First-principles data

ZnPdF4 (I-4) was studied in DFT-r2SCAN, where its electron DOS mass m_de equals 2.6 m_e, its CB effective density of states at 300 K equals 1e+20 cm⁻³, its energy separation between the two lowest conduction bands equals 4.29 eV, its hole mass equals 1.6 m_e, its DOS effective mass m*_DOS (holes) equals 7.6 m_e and its valence-band effective DOS at 300 K equals 5.2e+20 cm⁻³. K4FeP2S8 (P-1) was studied in r2SCAN+rVV10, where its electron DOS mass m_de equals 2.7 m_e, its CB effective density of states at 300 K equals 1.1e+20 cm⁻³, its energy of the next same-spin conduction band above the lowest conduction band equals 0.76 eV, its energy of the opposite-spin conduction band minimum above the CBM equals 0.54 eV, its hole mass equals 12 m_e and its DOS effective mass m*_DOS (holes) equals 6.5 m_e. C13H11BF2N2O (P-1) was studied in r2SCAN+rVV10, where its electron DOS mass m_de equals 14 m_e, its CB effective density of states at 300 K equals 1.3e+21 cm⁻³, its energy separation between the two lowest conduction bands equals 0.01 eV, its hole mass equals 6.0 m_e, its DOS effective mass m*_DOS (holes) equals 7.9 m_e and its valence-band effective DOS at 300 K equals 5.6e+20 cm⁻³. Pd(AsF6)2 (P-1) was studied in r2SCAN+rVV10, where its electron DOS mass m_de equals 12 m_e, its CB effective density of states at 300 K equals 1e+21 cm⁻³, its energy separation between the two lowest conduction bands equals 2.90 eV, its hole mass equals 35 m_e, its DOS effective mass m*_DOS (holes) equals 25 m_e and its valence-band effective DOS at 300 K equals 3.1e+21 cm⁻³. Within r2SCAN+U, Rb2CrF5 (Pnma) is found to have an electron DOS mass m_de of 30 m_e, a CB effective density of states at 300 K of 4.1e+21 cm⁻³, an energy of the next same-spin conduction band above the lowest conduction band of 0.00 eV, a DOS effective mass m*_DOS (holes) of 40 m_e, a valence-band effective DOS at 300 K of 6.3e+21 cm⁻³ and an energy offset ΔE to the next same-spin valence band of 0.00 eV. Within r2SCAN+rVV10, KAt (Fm-3m) is found to have an electron DOS mass m_de of 0.27 m_e, a CB effective density of states at 300 K of 3.5e+18 cm⁻³, an energy separation between the two lowest conduction bands of 2.86 eV, a hole mass of 2.0 m_e, a DOS effective mass m*_DOS (holes) of 3.6 m_e and a valence-band effective DOS at 300 K of 1.7e+20 cm⁻³. Within DFT-r2SCAN, Li2HfTeO6 (R3) is found to have an electron DOS mass m_de of 1.7 m_e, a CB effective density of states at 300 K of 5.5e+19 cm⁻³, an energy separation between the two lowest conduction bands of 2.64 eV, a hole mass of 3.5 m_e, a DOS effective mass m*_DOS (holes) of 12 m_e and a valence-band effective DOS at 300 K of 1e+21 cm⁻³. Within DFT-r2SCAN, Rb6Pd2O5 (Cm) is found to have an electron DOS mass m_de of 5.6 m_e, a CB effective density of states at 300 K of 3.4e+20 cm⁻³, an energy separation between the two lowest conduction bands of 0.09 eV, a hole mass of 15 m_e, a DOS effective mass m*_DOS (holes) of 14 m_e and a valence-band effective DOS at 300 K of 1.4e+21 cm⁻³.